Q: What does MACE-MPA-0 (machine-learned potential) give for neutral V_{Ti} in CrTi₂ZrN₄ [I4/mmm] (relative to the pure elements, supercell of 32 atoms)?
A: The ΔEf is 3.1 eV.

Task: estimate the DFT-PBEsol result for a neutral Ga-on-Mn antisite (next to 4 Mn and 4 Rh) in Mn2RhGa [F-43m] (32-atom cell) (remark: not the ground state).
Answer: mean radial displacement of the defect's first coordination shell (positive outward) -0.040 Å and largest atomic shift in the host crystal 0.066 Å

Task: estimate the MS1 result for GeScGaTe₄ [I4̄].
Answer: electron effective mass 0.62 m₀

Q: What does DFT (LDA) give for the (112̄0) surface of CsRbLa₂O₄ [P6̄m2] (film thickness 3.7 Å)?
A: The calculated band-gap energy is 1.9 eV.

Q: What does r2SCAN+D3(BJ)+SOC give for Sb substituting for Sn in TiSnSe4 [P-3m1] (1 in 6)?
A: The substitution energy E_sub is 0.9 eV.

Q: What does DFT-PBEsol give for a (001) film of V4Pd5 (about 7 Å thick)?
A: The workfunction is 4.5 eV.

Q: What does DFT-PBEsol give for MnIr₃Al₂ [P3̄m1]?
A: The near-Fermi-level density of states (DOS, window half-width ≈ 0.4 eV) is 0.355 states/eV per atom, the spin polarization near EF is 75.48 % and the maximum site-projected spin moment is 3.417 Bohr magnetons.

Q: What does DFT (r2SCAN) give for Si_{N} in InGaNSb [Pmn2₁] (on 1 of 8 sublattice sites)?
A: The near-Fermi-level density of states (DOS, window half-width ≈ 0.4 eV) is 0.099 states/eV per atom.

Task: estimate the DFT (r2SCAN) result for the (100) surface of FePtCu₂ [I4̄m2] (film thickness 7.4 Å).
Answer: γ_surf 2.0 J/m2

Task: estimate the EV93 result for the (010) surface of SrSnS₂ [P2₁/m] (film thickness 8.3 Å).
Answer: EA 2.6 eV

Q: What does DFT-PBEsol give for the (101̄0) surface of Ti₅Si [R32] (film thickness 5.7 Å)?
A: The γ_surf is 2.2 J/m2.

Q: What does AM05 give for Si substituting for Ga in GaAl2B2N5 [Imm2] (1 in 5)?
A: The calculated energy separation between the highest filled and lowest empty states is 0.000 eV.

Q: What does PET-OMAD-S (machine-learned potential) give for Zn6S5Se [P31m]?
A: The volume is 20 Å³/atom.

Q: What does r2SCAN+rVV10 give for neutral V_{Ni} (12-fold site) in HfNi₆Si₄ [P6̄m2] (relative to the pure elements, supercell of 33 atoms) (remark: doubtful: it includes the strain energy of another functional's geometry)?
A: The ΔEf is 1.6 eV.

Task: estimate the r2SCAN+D3(BJ) result for a 2D slab of ZrPt₂S₂Se₄ [Cm] (number of layers: 1).
Answer: directionally averaged hole effective mass (harmonic mean) 0.866 m₀

Q: What does DFT (r2SCAN) give for Co_{Ti} in ReO3-type titanium trifluoride (on 1 of 8 sublattice sites)?
A: The unit-cell parameter a is 3.907 Å, the average distance from the impurity site to the 6 nearest atoms is 2.037 Å and the relative change in volume per atom is -0.272 %.